First-principles data

Q: What does RPBE//rev-vdW-DF2 give for an adlayer of Cp on Mo(110) (1.75 nm² cell) (remark: not checked against measurements)?
A: The average formation energy per adsorbate with respect to CH₄ and H₂ gases, 4.0 adsorbates/nm² is 6.21 eV.